monoclinic Ga3Al2P5 [Cm], neutral antisite Ga on the Al sublattice (GaAl) (site 1 of 2), 30-atom cell by HSE06@PBE -> theoretical energy gap between occupied and unoccupied states 2.218 eV
orthorhombic Sb2Se3 [Pnma] by r2SCAN meta-GGA -> theoretical widest band gap in the vicinity of the Fermi level 1.129 eV, theoretical energy gap between occupied and unoccupied states 1.129 eV [experiment: band gap 1.2 eV (orthorhombic, 0 K, approximate)]
ilmenite MgTiO3 by DFT (PBE) -> formation enthalpy -3.0 eV/atom [experiment: formation enthalpy -1571.1 kJ/mol (298 K)]
LaTiSi2 [Pmn21], (100) surface, 7.5 Å film by DFT (PBEsol) -> E_surf 1.2 J m-2
Ti4IrNi3Si4 [Pm], neutral Ir-on-Ni antisite (site 3 of 3), 24-atom cell, from the pure elements by MACE-MPA-0 (machine-learned potential) -> formation energy -0.5 eV
Cr3AlO4Cl4, sheet by r2SCAN meta-GGA (remark: doubtful) -> ionization potential (IP) 6.4 eV
trigonal FeNiSe2 [P-3m1] by MACE-MPA-0 (machine-learned potential) -> lowest ω_opt(Γ) (< 0 if imaginary) 33.55 1/cm
white tin (Sn), substitutional Pb impurity (PbSn), 12.5% Pb by BLYP -> electronic DOS in a window of about ±0.4 eV centered on the Fermi energy 0.589 states/eV per atom